We ran r2SCAN+rVV10 on rutile TiO2 ((001) film at +1% biaxial strain, space group I212121) (remark: not checked against measurements; its symmetry isn't settled) and found that its deformation energy vs. the unstressed lattice is 7.5 meV per formula unit and its mean biaxial stress (negative if compressive) is 3.5 GPa.